Task: estimate the DFT-r2SCAN result for SrCaSn2O6 (Pmc21).
Answer: density 5.963 g/cm³, mean distance to the nearest neighbour 2.130 Å, lattice constant a 8.006 Å, lattice constant b 5.616 Å, lattice constant c 5.712 Å and mean distance from the Sn site to its 6 nearest neighbours 2.065 Å